Calculated properties

## BaCd2 [#191]
PET-OMat-S (machine-learned potential) results
remark: doubtful: it relaxed to a cell whose proportions differ from the given one's by over 8%
bulk elastic modulus: 25 GPa

## Ag2HgS2Se2Sn [#5]
PBEsol results
bulk elastic modulus: 55 GPa